Computed values

r²SCAN gives CdInAsS(11-20) surface in R3m a surface energy of 0.49 J m⁻².
r²SCAN predicts that Ag3ZnIn(113) surface in P-1 (remark: perhaps lowered by a distortion) has a surface energy of 0.76 J m⁻².
r²SCAN predicts that MnPd12Bi3(100) surface in Im-3m has a surface energy of 1.35 J m⁻².
r²SCAN predicts that the (101) surface of K3Ta(O2)4 in I-42m has a surface energy of 0.35 J m⁻².
r2SCAN+rVV10 gives PrBi3Se6(20-1) surface in P2_1/m a surface energy of 0.44 J m⁻².
r²SCAN predicts that ordered Hf0.5Zr1.5N(010) surface in Amm2 has a surface energy of 2.22 J m⁻².
GGA-PBEsol predicts that the (20-21) surface of Pm3Er in P63/mmc has a surface energy of 1.00 J m⁻².
r²SCAN gives the (001) surface plane of Mn3O5(OH) in Pnma a surface energy of 0.82 J m⁻².
r²SCAN predicts that the (10-12) surface of Gd2Os3Al in P63/mmc has a surface energy of 1.76 J m⁻².
r²SCAN predicts that scheelite TmVO4(112) surface has a surface energy of 1.08 J m⁻².
r²SCAN gives YAlC(150) surface in Cmcm a surface energy of 1.36 J m⁻².
r2SCAN+rVV10 predicts that Sc3CuSi2(001) surface in Pnma has a surface energy of 1.67 J m⁻².
r²SCAN predicts that the (231) surface of MnPd4 in I4/m has a surface energy of 1.70 J m⁻².
r2SCAN+rVV10 gives the (013) surface of NbIBr2Cl in Immm a surface energy of 0.13 J m⁻².
r²SCAN predicts that LaCu3Al2(130) surface in Cmmm has a surface energy of 1.45 J m⁻².
r²SCAN gives Gd7Ir2Se2(011) surface in Imm2 a surface energy of 0.72 J m⁻².